Simulation summary

Task: estimate the r2SCAN+rVV10 result for vacancy-compensated antipolar Pbca-ZrO2 (12.5 cation% Y, 6.25 cation% Ge, 3.12% of O sites vacant) (zero external stress, random alloy modelled by one Zr26Y4Ge2O62 SQS).
Answer: O effective coordination number 3.2 and average bond distance of O to its bonded neighbors 2.118 Å

Task: estimate the r2SCAN-D4//ωB97X-D3(BJ) result for the reactant complex of the gas-phase abstraction Cu(P(CH3)3)(acac) + OH → Cu(P(CH2)(CH3)2)(acac) + H2O (doublet; acac: acetylacetonate) (remark: not checked against measurements).
Answer: relative enthalpy ΔH at 298 K (isolated reactants taken as zero) -206.3 kJ mol⁻¹